formula; system; functional; remark; lowest-energy charge state over the entire Si₀.₅Ge₀.₅ bandgap [e]
a Si dangling bond (backed by one Ge, one O and one Si) with added H near the interface of HfO2/SiO2 on Si0.5Ge0.5(001) strained to Si; 0.4 Å into the Si0.5Ge0.5 from interface 4, the lower (001) face of Si0.5Ge0.5 against SiO2; HISS; "one site in one model; shallow levels aren't counted; a lower structure may be missing"; 0.00